Calculated properties

* gaseous Ru(OMe), name: methoxoruthenium: G0W0@ωB97X-D3(BJ)//ωB97X-D3(BJ) (remark: not checked against measurements) BE of occupied level 7 (levels counted from the highest, degeneracies grouped) 9.5 eV, BE of occupied level 8 (levels counted from the highest, degeneracies grouped) 9.6 eV, BE of occupied level 9 (levels counted from the highest, degeneracies grouped) 9.9 eV, BE of occupied level 10 (levels counted from the highest, degeneracies grouped) 10.9 eV, BE of occupied level 11 (levels counted from the highest, degeneracies grouped) 14.0 eV, BE of occupied level 12 (levels counted from the highest, degeneracies grouped) 14.7 eV
* gaseous SiF2(OSiH3), name: difluoro(siloxo)silicon: G0W0@ωB97X-D3(BJ)//ωB97X-D3(BJ) (remark: not checked against measurements) BE of occupied level 7 (levels counted from the highest, degeneracies grouped) 16.1 eV, BE of occupied level 8 (levels counted from the highest, degeneracies grouped) 16.2 eV, BE of occupied level 9 (levels counted from the highest, degeneracies grouped) 16.7 eV, BE of occupied level 10 (levels counted from the highest, degeneracies grouped) 17.0 eV, BE of occupied level 11 (levels counted from the highest, degeneracies grouped) 17.0 eV, BE of occupied level 12 (levels counted from the highest, degeneracies grouped) 17.8 eV
* gaseous Ru(CO)(NH3), name: ammine(carbonyl)ruthenium: G0W0@ωB97X-D3(BJ)//ωB97X-D3(BJ) (remark: not checked against measurements) BE of occupied level 7 (levels counted from the highest, degeneracies grouped) 12.6 eV, BE of occupied level 8 (levels counted from the highest, degeneracies grouped) 13.7 eV, BE of occupied level 9 (levels counted from the highest, degeneracies grouped) 14.3 eV, BE of occupied level 10 (levels counted from the highest, degeneracies grouped) 17.1 eV, BE of occupied level 11 (levels counted from the highest, degeneracies grouped) 18.3 eV, BE of occupied level 12 (levels counted from the highest, degeneracies grouped) 29.4 eV
* gaseous SiF2(OtBu), name: (tert-butoxo)difluorosilicon: G0W0@ωB97X-D3(BJ)//ωB97X-D3(BJ) (remark: not checked against measurements) BE of occupied level 7 (levels counted from the highest, degeneracies grouped) 14.0 eV, BE of occupied level 8 (levels counted from the highest, degeneracies grouped) 14.6 eV, BE of occupied level 9 (levels counted from the highest, degeneracies grouped) 14.8 eV, BE of occupied level 10 (levels counted from the highest, degeneracies grouped) 15.0 eV, BE of occupied level 11 (levels counted from the highest, degeneracies grouped) 15.2 eV, BE of occupied level 12 (levels counted from the highest, degeneracies grouped) 15.6 eV
* gaseous HfOI2, name: diiodooxohafnium: G0W0@ωB97X-D3(BJ)//ωB97X-D3(BJ) (remark: not checked against measurements) BE of occupied level 7 (levels counted from the highest, degeneracies grouped) 12.2 eV, BE of occupied level 8 (levels counted from the highest, degeneracies grouped) 21.1 eV, BE of occupied level 9 (levels counted from the highest, degeneracies grouped) 26.8 eV
* gaseous BH3(NMe3), name: trihydrido(trimethylamine)boron: G0W0@ωB97X-D3(BJ)//ωB97X-D3(BJ) BE of occupied level 7 (levels counted from the highest, degeneracies grouped) 17.0 eV, BE of occupied level 8 (levels counted from the highest, degeneracies grouped) 18.4 eV
* gaseous Ir(iPr-amd)(C2H4), name: (N,N'-diisopropylacetamidinato)(ethylene)iridium: G0W0@ωB97X-D3(BJ)//ωB97X-D3(BJ) (remark: not checked against measurements) BE of occupied level 7 (levels counted from the highest, degeneracies grouped) 11.3 eV, BE of occupied level 8 (levels counted from the highest, degeneracies grouped) 11.6 eV, BE of occupied level 9 (levels counted from the highest, degeneracies grouped) 12.1 eV, BE of occupied level 10 (levels counted from the highest, degeneracies grouped) 12.4 eV, BE of occupied level 11 (levels counted from the highest, degeneracies grouped) 12.8 eV, BE of occupied level 12 (levels counted from the highest, degeneracies grouped) 13.0 eV
* gaseous Si(OH)(OMe)3, name: hydroxytrimethoxysilane: G0W0@ωB97X-D3(BJ)//ωB97X-D3(BJ) BE of occupied level 7 (levels counted from the highest, degeneracies grouped) 15.1 eV, BE of occupied level 8 (levels counted from the highest, degeneracies grouped) 15.2 eV, BE of occupied level 9 (levels counted from the highest, degeneracies grouped) 15.5 eV, BE of occupied level 10 (levels counted from the highest, degeneracies grouped) 15.7 eV, BE of occupied level 11 (levels counted from the highest, degeneracies grouped) 15.9 eV, BE of occupied level 12 (levels counted from the highest, degeneracies grouped) 16.6 eV